Formula & Symmetry & Theory & Result \\
\hline
K2CoGaF7 & Imma & PBE+U & lattice constant a 7.611 Å; lattice constant b 10.65 Å; lattice constant c 8.098 Å \\
Ba3O2Se & I4/mmm & vdW-DF-cx & energy of formation -2.44 eV/atom \\